First-principles data

- [IrCl4(H2O)2]⁻ dissolved in water, octahedrally coordinated, singlet spin state: B3LYP-D4/C-PCM with no outer waters d(O–H) of the most positively charged hydrogen 0.974 Å, zero point energy E_ZP 146.6 kJ/mol, number of atoms coordinated to Ir 6
- [Co(NO3)(H2O)5]2+ (solvent: water), octahedral, singlet, ligand bound by 1 O; ligand, in any protonation state: nitrate: B3LYP-D4/C-PCM with no outer waters d(O–H) of the most positively charged hydrogen 0.976 Å, zero point energy E_ZP 387.7 kJ/mol, number of atoms coordinated to Co 6
- [In(C4H5NO4)(H2O)3]⁺(aq), octahedral, singlet, ligand bound by 1 amine N and 2 carboxyl O; ligand, in any protonation state: L-aspartate: B3LYP-D4/C-PCM with no outer waters d(O–H) of the most positively charged hydrogen 0.974 Å, zero point energy E_ZP 462.1 kJ/mol, number of atoms coordinated to In 6
- aqueous [NbOF2(OH)3]²⁻, octahedral, singlet: B3LYP-D4/C-PCM with no outer waters d(O–H) of the most positively charged hydrogen 0.968 Å, zero point energy E_ZP 114.9 kJ/mol, number of atoms coordinated to Nb 6
- [Sn(NH2OH)(OH)4(H2O)] dissolved in water, distorted octahedral, singlet, ligand bound by 1 amine N, protonated at O on N; ligand, in any protonation state: hydroxylamine: B3LYP-D4/C-PCM with no outer waters d(O–H) of the most positively charged hydrogen 0.973 Å, zero point energy E_ZP 314.4 kJ/mol, number of atoms coordinated to Sn 6
- [SnCl4(OH)2]2- in aqueous media, octahedrally coordinated, singlet spin state: B3LYP-D4/C-PCM with no outer waters d(O–H) of the most positively charged hydrogen 0.971 Å, zero point energy E_ZP 77.6 kJ/mol, number of atoms coordinated to Sn 6
- [Zr(C2H5O2)(OH)3(H2O)] dissolved in water, distorted octahedral, singlet, ligand bound by 1 alcohol O and 1 alcohol OH, protonated at coordinated alcohol O; ligand, in any protonation state: ethylene glycol: B3LYP-D4/C-PCM with no outer waters d(O–H) of the most positively charged hydrogen 0.971 Å, zero point energy E_ZP 356.9 kJ/mol, number of atoms coordinated to Zr 6
- aqueous [VO2(H3PO4)(H2O)3]⁺, distorted octahedral, singlet, ligand bound by 1 phosphoryl O, protonated at phosphoryl O ×3; ligand, in any protonation state: phosphate: B3LYP-D4/C-PCM with no outer waters d(O–H) of the most positively charged hydrogen 0.976 Å, zero point energy E_ZP 347.7 kJ/mol, number of atoms coordinated to V 6